Simulation summary

crystal  symmetry  case  functional  remark  result
K2GeSe3  P21/c  -  HSE06 hybrid DFT  -  calculated Eg (direct) 2.67 eV
MgGa2SiN4  I-42m  Zn on Ga's site  derived from HSE06, and from the study of a defect (r²SCAN, against HSE06's band edges)  -  depth of the dopant acceptor level from the nearest band edge 1.02 eV
Cu3Zn2TaO6  C2/m  (100) surface  r2SCAN meta-GGA  -  surface energy 0.8 J m-2
Co2CrGe  Fm-3m  (110) surface plane  r2SCAN meta-GGA  on (110), next to Co and Cr  r2SCAN energy of NH3 fragments coadsorbed on neighboring sites -1.54 eV
ErNiAl4Ge2  R-3m  (0001) surface, no spin  DFT-LDA  -  surface energy 1.7 J m-2
Ga2TaSbO8  Pc  -  r2SCAN meta-GGA  -  cell volume per atom 11 A^3/atom
ZrCoSi  Pnma  -  DFT (PBEsol)  -  modulus of rigidity 106 GPa; modulus of elasticity 266 GPa
SrPbSe2  I41/amd  -  r²SCAN+rVV10  -  formation energy from the elements -1.5 eV per atom
Cs3Be2AsS2  C2/m  -  HSEsol  -  calculated band-gap energy 2.1 eV
Nd4Si2O7Te2S  I41/amd  -  r2SCAN meta-GGA  -  cell volume per atom 17 A^3/atom
TlGa11Sb12  P3m1  (0001) surface plane  r²SCAN+rVV10  may be polar  surface energy 0.8 J m-2
LiBaGa2AlN4  P42/m  -  r²SCAN+U, at the ground state's structure  -  estimated energy of the trivalent cerium 5d state below the bottom of the conduction band 0.80 eV